According to binary-encounter-Bethe (BEB) theory on G0W0 levels//ωB97X-D3(BJ), gaseous SiH2(NCMe) (name: (acetonitrile)dihydridosilicon) (remark: not checked against measurements) has an electron-impact ionization rate coefficient (Maxwellian electrons, kT = 2 eV) of 1.2e-15 m³/s, an electron-impact ionization rate coefficient (Maxwellian electrons, kT = 3 eV) of 6.2e-15 m³/s, an electron-impact ionization rate coefficient (Maxwellian electrons, kT = 5 eV) of 2.7e-14 m³/s and an electron-impact ionization rate coefficient (Maxwellian electrons, kT = 10 eV) of 1.1e-13 m³/s. According to r²SCAN+rVV10//rev-vdW-DF2, OH adsorbed on I-precovered Mo(110) with 6.2 I atoms per nm² (supercell area of 1.12 nm²) (remark: the same calculation in rev-vdW-DF2 missed its lab check on clean surfaces) has a formation energy (against H2O(g) and H2(g)) of -1.13 eV and a change in adsorption energy from the clean surface (positive if weaker) of 0.43 eV. At the hybrid DFT (HSE06) level, Ta substituting for Cd (Ta_Cd) in cubic CdTe (net magnetization 0 μB (q = +3), 1 μB (q = +2)) (remark: such barriers missed their lab check, and real ones can be far lower) shows a Marcus capture barrier (electron capture at charge +3) of 0.92 eV, a classical capture barrier from the configuration-coordinate curves (hole capture at charge +2) of 0.00 eV and a Marcus capture barrier (hole capture at charge +2) of 0.01 eV. According to r²SCAN+rVV10, a C atom (bonded to 2 C and F; one of 2 alike) of intact adsorbed hexafluorobutadiene on clean (-111) face of HfO2 in the monoclinic phase (surface coverage 0.76 nm⁻²) (remark: at best metastable, as a reacted form is lower) has a shortest bond length C-C of 1.34 Å, a longest bond length C-C of 1.49 Å, a bond length C-F of 1.36 Å and a height above the adsorbate-free surface's top heavy atom of 1.5 Å. At the LAK with a full core hole on r²SCAN geometries level, an O atom (neighbours Ga at 1.90 Å (which has 5 O), Zn at 1.92 Å (4 O), In at 2.12 Å (5 O)) in amorphous InGaZnO4 with a low mass density of 4.75 g cm⁻³ (pristine structure from quench run 5, 1 eV line broadening, absolute energy scale set by the measured peak of ZnO) (remark: such values missed their lab check; a learned potential made the glass) shows an onset of the O K-edge absorption (where the cross-section reaches 0.25 Mb) of 531.66 eV, a centroid of the O K-edge absorption (over 528 to 548 eV) of 538.47 eV, a peak energy of the O K-edge absorption (1st of 3 peaks) of 533.7 eV, a peak energy of the O K-edge absorption (2nd of 3 peaks) of 536.7 eV and a peak energy of the O K-edge absorption (3rd of 3 peaks) of 543.5 eV. At the DD-PBE0 on HSE06 geometries level, a W interstitial (W_i) in wurtzite GaN in P63mc (charge +2, spin 1, about Cs symmetry, nucleus: Ga with 4 N at 1.93 to 2.00 Å, 4.54 Å from the atom with the most spin) (remark: the isotropic part lacks core polarization) shows an isotropic ⁶⁹Ga hyperfine coupling a of 45.4 MHz and an axial ⁶⁹Ga hyperfine coupling b (A∥ = a + 2b) of 2.79 MHz. According to LAK on r²SCAN geometries, a Ga atom (bonded to 4 O; 3.01 Å from the defect) at an O vacancy (charge 0; the missing O was bonded to 3 In; nearest metals In at 1.7 Å, In at 2.0 Å, In at 2.3 Å, Ga at 3.0 Å and Ga at 3.5 Å) in amorphous In-Ga-Zn-O (In:Ga:Zn = 3:2:1) (remark: such values missed their lab check; a learned potential made the glass) has a quadrupole coupling C_Q of ⁷¹Ga of -14.3 MHz. According to BEEF-vdW on rev-vdW-DF2 geometries, an ordered monolayer of the sulfonic acid C4H10O3S (R-SO3H → RSO3* + H*, R = butyl, H* on a surface anion) on bare monoclinic ZrO2(-111) (4.51 molecules per nm², 2 per cell) (remark: this kind of calculation missed its lab check; such changes were mostly too negative) has a change in work function on coating (the step in the vacuum level, with no band bending) of -0.72 eV. At the DFT (r2SCAN) level, GeO2(100) in P42/mnm (rutile structure, 17.7 Å thick slab, O-terminated on both sides, relaxed in a (1×1) surface cell, cleaved between atomic planes 0.50 Å apart, O atom 1.75 Å below the topmost atom) shows an outward displacement from the bulk site of 0.08 Å, a lateral displacement from the bulk site of 0.14 Å, a Bader charge of -1.27 e and a shortest O-Ge distance of 1.87 Å. According to ωB97M-V//ωB97X-D3(BJ), the gas-phase dissociation Ru(vtms)(CO)4 → Ru(vtms)(CO)3 + CO (vtms: vinyltrimethylsilane) (remark: not checked against measurements) has a bond dissociation energy at 0 K of 1.19 eV. According to HSE06 on r²SCAN geometries, an In atom (bonded to 5 O and 1 H; to 6 O without the defect; 1.87 Å from the defect) at an O vacancy holding one H (charge +1; as H on metal; the missing O was bonded to 1 In, 1 Ga and 1 Zn; nearest metals Ga at 1.9 Å, In at 2.1 Å, Zn at 2.2 Å, Ga at 3.5 Å and Zn at 3.6 Å) in amorphous In-Ga-Zn-O (In:Ga:Zn = 1:4:1) (remark: such values missed their lab check, which had only other elements; a learned potential made the glass) has a quadrupole coupling C_Q of ¹¹⁵In of 176 MHz. At the DFT (r2SCAN) level, InSb in F-43m (pure shear stress on the (111) plane in the [1-10] direction) shows a distance between the In-Sb neighbours that the load stretches most (at 17.5% shear strain) of 2.869 Å, a distance between the In-Sb neighbours that the load stretches most (at 21% shear strain) of 2.881 Å, a distance between the In-Sb neighbours that the load stretches most (at 24.5% shear strain) of 2.894 Å, a distance between the In-Sb neighbours that the load stretches most (at 28% shear strain) of 2.906 Å, a distance between the In-Sb neighbours that the load stretches most (at 31.5% shear strain) of 2.917 Å and a distance between the In-Sb neighbours that the load stretches most (at 35% shear strain) of 2.927 Å. At the hybrid DFT (HSE06) level, the La–Sc complex (La_Hf–Sc_Hf) in HfZrO4 in Pc (polar orthorhombic phase, Hf and Zr in alternate (001) planes, charge -1, spin 1/2, about C1 symmetry, nucleus: Zr with 7 O at 2.02 to 2.29 Å, 2.09 Å from the atom with the most spin) (remark: this charge is never the stable one; the isotropic part is numerically unsure by about 3 MHz; the isotropic part lacks core polarization) shows an isotropic ⁹¹Zr hyperfine coupling a of 15.2 MHz. At the LAK on r²SCAN geometries level, an In atom (bonded to 5 O; to 6 O without the defect; 2.33 Å from the defect) at an O vacancy holding one H (charge -1; as H on metal; the missing O was bonded to 1 In, 1 Ga and 1 Zn; nearest metals Zn at 1.7 Å, Ga at 1.7 Å, In at 2.3 Å, In at 2.8 Å and Zn at 3.2 Å) in amorphous In-Ga-Zn-O (In:Ga:Zn = 2:1:3) (remark: such values missed their lab check, which had only other elements; a learned potential made the glass; it may ionize in a larger cell; metals trap two of the electrons, and in HSE06 such forms are almost never as stable as charge +1) shows a quadrupole coupling C_Q of ¹¹⁵In of 198 MHz. According to r²SCAN+rVV10 with HSE06 band edges, a W interstitial (W_i) in alpha-Sb2Te3 (remark: a lower state may be missing; a charge may not be stable; a further charge may be stable; this method missed its lab check) has a lowest stable charge of 0.00 e. According to CCSD(T)//ωB97X-D3(BJ), the gas-phase protolysis TaF5 + CH3C(O)OH → Ta(CH3C(O)O)F4 + HF (remark: the same calculation in ωB97M-V missed its lab check on transition metals' reaction enthalpies) has a reaction enthalpy at 298 K of -26.9 kJ/mol. At the PBEsol on r²SCAN geometries level, an Ir atom dissolved interstitially in amorphous TiO2 (charge state +1, E_F at midgap, averaged over the lowest-energy site of each cell) (remark: not checked against measurements; a learned potential made the glass) shows a solution energy (against bulk Ir) of 1.36 eV and a solution energy (against a free Ir atom) of -7.02 eV. At the r²SCAN+rVV10 level, the reaction W-O + HBr → W-Br + H-O of one molecule with one W-O bond in amorphous phase of WO3 (one bond chosen as representative, 1.91 Å long, coordination 5 O at the attacked W and 2 W at the leaving O, angle at that O 108°) (remark: not checked against measurements; a learned potential made the glass; its cells are open ones, with large voids; the search is unsure in glasses with a metal) shows an energy of the molecule beside the bond before it reacts (relative to the free gas and the empty glass) of -0.59 eV. At the LAK with a full core hole on r²SCAN geometries level, an O atom (neighbours Ga at 1.89 Å (which has 4 O), Ga at 1.92 Å (4 O), In at 2.25 Å (5 O), In at 2.53 Å (5 O); 2.51 Å from the defect) at an O vacancy (charge +2; the missing O was bonded to 1 In and 3 Ga; nearest metals In at 2.0 Å, Ga at 2.2 Å, Ga at 2.4 Å, Ga at 2.8 Å and Ga at 3.3 Å) in amorphous In-Ga oxide (In:Ga = 1:5) (1 eV broadening, energy scale calibrated to ZnO's measured peak) (remark: not checked against measurements; a learned potential made the glass; includes a lasting rearrangement of the glass) shows a peak cross-section of the O K-edge absorption (1st of 3 peaks) of 1.25 Mb, a peak cross-section of the O K-edge absorption (2nd of 3 peaks) of 0.76 Mb and a peak cross-section of the O K-edge absorption (3rd of 3 peaks) of 0.65 Mb. According to r²SCAN+rVV10 on r²SCAN geometries, the recoil ejection of H from the surface of H-terminated Si0.5Ge0.5(100)-(2×1) (one H per dimer atom) after addition of 2.4 HCl per nm² (PKA: H with 1 H–Ge bond to the surface, depth from topmost atom: 1.84 Å, direction: outward normal, cell: 1.22 nm², temperature: 0 K) (remark: not checked against measurements) has a frozen-atom removal energy (to take neutral H far away with every atom frozen) of 3.19 eV. At the HSE06 on r²SCAN geometries level, an In atom (bonded to 5 O at 2.02 to 2.32 Å) in In2O3 (amorphous) (defect-free quenched configuration #5) (remark: such values missed their lab check, which had only other elements; a learned potential made the glass) shows a quadrupole coupling C_Q of ¹¹⁵In of -331 MHz. According to DD-PBE0 on HSE06 geometries, the C–Ca complex (C_O–Ca_Ga) in β-Ga2O3 in C2/m (defect charge 0, electron spin 1/2, O site with 3 O–Ga bonds averaging 1.91 Å and Ga site with 6 Ga–O bonds averaging 2.00 Å, symmetry approx. C1) has a net spin on all the C atoms of 0.72 electrons, a net spin on all the Ca atoms of 0.04 electrons, a net spin on all the Ga atoms of 0.03 electrons and a net spin on all the O atoms of 0.21 electrons. According to harmonic transition-state theory on rev-vdW-DF2, the splitting of H2* into 2 H* on Si-terminated Mo3Si(110) with Cl precoverage of 8.9 per nm² (supercell area of 1.35 nm²) (remark: this method missed its lab check on clean surfaces' barriers; the saddle has no imaginary mode on a rigid slab; the saddle is mainly another motion than the bond's breaking) has a log10 of the forward rate constant in s⁻¹ (200 °C) of 4.1, a log10 of the forward rate constant in s⁻¹ (300 °C) of 4.9, a log10 of the forward rate constant in s⁻¹ (400 °C) of 5.5, a log10 of the backward rate constant in s⁻¹ (300 °C, per site at unit coverages) of 4.6 and a log10 of the reaction probability per collision from the gas (300 °C, if the layer doesn't block it) of -6.4. According to r²SCAN on HSE06 geometries, Re on Si's site in α-quartz SiO2 in P3221 (charge +1, spin 1, about C2 symmetry, nucleus: O with 2 Si at 1.60 to 1.62 Å, 4.14 Å from the atom with the most spin, mean of 2 alike) (remark: in a test radical the isotropic part was over 25% off the all-electron value) has an isotropic ¹⁷O hyperfine coupling a of -0.95 MHz and an axial ¹⁷O hyperfine coupling b (A∥ = a + 2b) of -0.30 MHz. According to ωB97X-D3(BJ), the gas-phase protolysis Mo((CH3)3CN)2Cl2 + HI → Mo((CH3)3CN)2ClI + HCl has a Mo-Cl distance (reacting bond in the first reactant) of 2.29 Å, a Mo-Cl Mayer bond order (reacting bond in the first reactant) of 0.93, a Hirshfeld charge on the Mo in the first reactant of 0.70 e, a H-I distance (reacting bond in the second reactant) of 1.61 Å and a H-I Mayer bond order (reacting bond in the second reactant) of 0.99. According to r²SCAN-D4//ωB97X-D3(BJ), the gas-phase ligand exchange Hf(N(CH3)2)3Cp + AlH3 → HfH(N(CH3)2)2Cp + AlH2(N(CH3)2) (remark: not checked against measurements) has a reaction enthalpy at 298 K of -14.4 kJ/mol. At the r²SCAN+rVV10 level, a shorted capacitor of polar (Pca21) HfO2 (111) between Ru(0001) electrodes (6 cation planes thick, hcp Ru strained to fit the film, abrupt single-domain model, polarization counted from cubic fluorite, with 1/2 O added and 1/2 H added for each outermost cation at its top interface, polarized toward the top interface, planes counted from the interface that the polarization points away from) (remark: not checked against measurements) shows a mean cation Bader charge in cation plane 1 of 2.57 e, a mean cation Bader charge in cation plane 2 of 2.66 e, a mean cation Bader charge in cation plane 3 of 2.66 e, a mean cation Bader charge in cation plane 4 of 2.66 e, a mean cation Bader charge in cation plane 5 of 2.66 e and a mean cation Bader charge in cation plane 6 of 2.61 e. According to r²SCAN with HSE06 band edges, Ge substituting for Al (Ge_Al) in Al8SbAs7 in F-43m (ordered alloy, 16e site, 3As+1Sb neighbours, mean bond 2.49 Å, μ_i set to the pure elemental phases) (remark: not checked against measurements) has a formation energy with Fermi level in mid gap of 1.19 eV and a most stable charge with Fermi level in mid gap of 1 e. At the HISS level, Al on Hf's site near the interface of amorphous HfO2 on amorphous InGaZn4O7 (1.0 Å into the amorphous HfO2 from interface 1, at a site bonded to 5 O) (remark: one site in one model; involves a charge at which the stack's own anions bond to each other; not converged with the cell's size; the same calculation in HSE06 missed its lab check) shows a transition level above valence band of amorphous InGaZn4O7 (+1/-1) of 1.92 eV. At the DFT (r2SCAN) level, an O atom (bonded to 1 In and 2 Zn at 1.88 to 2.07 Å) in amorphous In-Zn oxide (In:Zn = 1:2) (defect-free, quenched sample 6) (remark: such values missed their lab check; a learned potential made the glass) shows a quadrupole coupling C_Q of ¹⁷O of 3.99 MHz and a field-gradient asymmetry η of 0.42. According to r²SCAN molecular dynamics, a primary knock-on oxygen atom in Si2N2O (sinoite structure with c < b < a, coordination 2 Si, 200-atom supercell at 0 K, recoil ≈3° away from [100], 18° from the nearest bond vector, path missing the Si atom 1.6 Å ahead by 0.5 Å, one trajectory with a 35.7 eV recoil) has a potential energy over the perfect crystal's (at 27.63 fs) of 19.38 eV, a potential energy over the perfect crystal's (at 42.29 fs) of 24.72 eV, a potential energy over the perfect crystal's (at 62.03 fs) of 27.85 eV, a potential energy over the perfect crystal's (at 93.98 fs) of 25.17 eV, a potential energy over the perfect crystal's (at 139.11 fs) of 19.07 eV and a potential energy over the perfect crystal's (at 208.19 fs) of 19.48 eV. At the LAK ΔSCF on r²SCAN geometries level, an In atom (neighbours O at 2.04, 2.16, 2.39 and 2.51 Å; H at 1.73 Å; nearest metal In at 3.19 Å; 1.73 Å from the defect) at an O vacancy holding one H (charge -1; as H on metal; the missing O was bonded to 2 In and 1 Ga; nearest metals In at 2.0 Å, Ga at 2.2 Å, In at 2.3 Å, In at 3.4 Å and Ga at 3.6 Å) in amorphous In-Ga-Zn oxide (In:Ga:Zn = 3:1:1) (remark: not checked against measurements; a learned potential made the glass; metals trap two of the electrons, and in HSE06 such forms are almost never as stable as charge +1; without the cell's charged background, about 0.2 eV higher per unit of positive charge) shows a core-level In 3d binding-energy shift (relative to its element's mean in the defect-free film) of 0.24 eV.